DFT results

PET-OMat-S (machine-learned potential) gives NbV2Si6 [C222] a formation energy per atom of -0.48 eV per atom. MACE-MPA-0 (machine-learned potential) predicts that Sb4S3 [R-3m] (remark: doubtful: it includes the strain energy of another functional's geometry) has a formation energy per atom of -0.13 eV per atom. r2SCAN+rVV10 gives VMoS2Se2 [C2/m] a formation energy per atom of -0.78 eV per atom. TM gives MnFe6Ga6 [Immm] (remark: doubtful: it includes the strain energy of another functional's geometry) a formation energy per atom of -0.22 eV per atom.